DFT results

Hf₀.₇₅Zr₀.₂₅O₂:Ca (3.12 cat%) in the monoclinic P21/c phase with compensating V_O on 1.56% of sites, stress-free, one quasi-random Hf23Zr8CaO63 cell by r2SCAN+rVV10 → β angle 99.3 degrees, V/N_cation 34.63 Å^3